freestanding (001)-oriented HfO2 thin film 6 cation layers thick, cut from the ferroelectric orthorhombic Pca2_1 phase, polar axis c, 1×2 cell, with 2 × (OH⁻ added on the positive face and H⁺ added on the negative face), doped with 1 Ca for Hf and 1 O vacancy per 52 Å² cell, dopants in the middle layers
functional: r²SCAN+rVV10
remark: not checked against measurements; includes a lasting rearrangement of the host
distance from the O vacancy to the nearest Ca atom: 4.16 Å
mean Δ(bond vector) far from dopants: 0.06 Å